Computed values

According to r2SCAN-L, BiSb$_{5}$Se$_{4}$S$_{2}$Te$_{3}$ [P1] (remark: doubtful: it includes the strain energy of another functional's geometry) has an alloy formation enthalpy from the P-1 parent compounds Bi$_{6}$Se$_{4}$S$_{2}$Te$_{3}$ and Sb$_{6}$Se$_{4}$S$_{2}$Te$_{3}$ of 1.099 meV per atom.